Calculated properties

a mean-field microkinetic model on RPBE//rev-vdW-DF2 (worse than guessing on published processes) predicts that thermal ALD of ScSi on Sc/Si-terminated ScSi(010) (axes c < a < b) from ScCl3, then SiH3Cl (doses: 10 Pa for 2 s then 100 Pa for 10 s, with 5 s purges) (remark: this model missed its lab check; the model has no silicide that is richer in Si; saturation is unsure, as dense layers rebuild the surface; no growth of ScSi; that may be false, as this functional puts deposition too far uphill) has a net Sc atom uptake per ALD cycle at 400 °C of 0.00 atoms/nm² and a net Si atom uptake per ALD cycle at 400 °C of 0.00 atoms/nm².